First-principles data

When an O vacancy in the interfacial region of orthorhombic Hf0.5Zr0.5O2(100) on amorphous Al2O3 (3.9 Å from interface 2 in a-Al2O3, coordinated by 3 Al) is calculated with HSE06 (remark: one site in one model; a metastable level; a nearby site is lower; a lower state of another sort isn't counted; includes a wider rearrangement of the stack; not converged with the cell's size; a lower structure may be missing; this method missed its lab check; includes rebonding), the frozen-geometry +1 → +2 transition level above the valence-band top of orthorhombic Hf0.5Zr0.5O2 is 1.99 eV, the reorganization energy in the final charge state, q = +1 → +2 is 3.12 eV and the ΔQ between the relaxed geometries of charge states +2 and +1 is 18.2 amu^½ Å.